Calculated properties

r2SCAN meta-GGA gives Ta2W4Mo3 (P4/nmm) a formation energy with respect to competing phases of 0 meV/atom.
r2SCAN meta-GGA predicts that Hf12Re5Os4Ag5 (Cmmm) has a formation energy with respect to competing phases of -2 meV/atom and a density of states at the Fermi level of 0.30 per eV per atom.
r2SCAN meta-GGA gives Ba3Sr3ScInIr2O12 (R32) (remark: with spin-orbit coupling) a formation energy with respect to competing phases of 44 meV/atom.
r2SCAN+rVV10 predicts that Cd7Sb2Te4 (C2/c) has a formation energy with respect to competing phases of 14 meV/atom.
r2SCAN meta-GGA predicts that TmTaO4 (P2/c) has a formation energy with respect to competing phases of -68 meV/atom.
r2SCAN meta-GGA predicts that ScGa3Al2 (P-3m1) has a formation energy with respect to competing phases of 60 meV/atom.
r2SCAN meta-GGA predicts that Rh5AgSn2 (I41/amd) has a formation energy with respect to competing phases of 49 meV/atom and a density of states at the Fermi level of 0.59 per eV per atom.
r2SCAN+rVV10 predicts that Pb2Hf2Ge11O30 (P-31m) has a formation energy with respect to competing phases of 42 meV/atom.
r2SCAN+U+rVV10 predicts that Co3O4 (C2/m) has a formation energy with respect to competing phases of 246 meV/atom.
r2SCAN+rVV10 predicts that K8HC13O(OH)7 (P-1) has a formation energy with respect to competing phases of 50 meV/atom.
r2SCAN meta-GGA gives MnScHf3N5 (Cm) a formation energy with respect to competing phases of 10 meV/atom and a density of states at the Fermi level of 0.20 per eV per atom.
HSE06 hybrid DFT predicts that Mg38GeO40 (P1) has a formation energy with respect to competing phases of 19 meV/atom.
r2SCAN meta-GGA gives Ba2(SO4)2·H2O (P21) a formation energy with respect to competing phases of 32 meV/atom.
HSE06 hybrid DFT predicts that CaTi2O5 (Pnma) has a formation energy with respect to competing phases of 10 meV/atom.
HSE06 hybrid DFT gives FeTaO4 (P2/c) a formation energy with respect to competing phases of 14 meV/atom.
r2SCAN+U gives Ba2MnO3 (Pnma) a formation energy with respect to competing phases of 29 meV/atom.